[EAM (force field)] Ta2W3 in Fmmm, No. 69: average volume per atom = 17 Å^3/atom
[CHGNet 0.3.0 (machine-learned potential)] LaPrV2O6 in P4/mmm, No. 123: lowest optical phonon frequency at Γ (imaginary shown as negative) = -127.3 1/cm
[MACE-MPA-0 (machine-learned potential)] HfMoB4 in Pmmm: lowest optical phonon frequency at Γ (imaginary shown as negative) = 124.5 1/cm
[GGA-PBEsol] InAlPAs in Pmm2, +0.5% uniaxial strain along [001] (remark: doubtful): average ε∞ = 10.66, n_avg (long-wavelength limit, mean over directions) = 3.265
[GGA-PBE] CsGeI2Br in Pmmm, No. 47, 2 GPa: a = 4.289 Å, b = 5.414 Å, lattice constant c = 7.947 Å, calculated density = 4.853 g/cc, average nearest-neighbour interatomic distance = 3.068 Å, minimum distance from I to its nearest neighbors = 2.998 Å
[GW (G₀W₀@PBE)] WS2 in P63/mmc, No. 194: theoretical energy gap = 1.4 eV; vs experiment: band gap = 1.3 eV (single crystal, p-type)
[PET-OMat-S (machine-learned potential)] Th2Cu in I4/mcm, No. 140 (remark: without LO-TO splitting): maximum zone-center phonon frequency (no LO-TO splitting) = 132 1/cm
[MACE-MPA-0 (machine-learned potential)] CsMn2P2 in I4/mmm, No. 139, biaxially strained by -1.6% in the (001) plane: strain-induced change in total energy = 4.099 meV per atom, mean in-plane stress σ∥ (positive = tensile) = -1.934 GPa
[GGA-PBE] stannite Cu2HgSnSe4 in I-42m, +2.25% shear strain between [001] and [110]: average nearest-neighbour interatomic distance = 2.499 Å, minimum distance from Hg to its nearest neighbors = 2.720 Å, distance from Hg to its farthest first-shell neighbor = 2.722 Å
[GGA-PBEsol] tetragonal Ruddlesden-Popper Sr3Hf2O7, -1% [110] uniaxial strain: ⟨ε⊥⟩ = 0.291 %
[GGA-PBE] B1 SiC: calculated density = 3.991 g/cc, average nearest-neighbour interatomic distance = 2.028 Å, a = 4.056 Å, min. NN distance for Si = 2.028 Å; vs experiment: SiC (6H, P63mc): density = 3210 kg/m³ (300 K)
[GGA-PBE] Hf2Zr2N3 in R3m, No. 160, biaxially strained by -0.8% in the (0001) plane: a = 3.195 Å, lattice constant c = 32.11 Å, calculated density = 10.21 g/cc, average nearest-neighbour interatomic distance = 2.258 Å, minimum distance from Hf to its nearest neighbors = 2.228 Å, distance from Hf to its farthest first-shell neighbor = 2.295 Å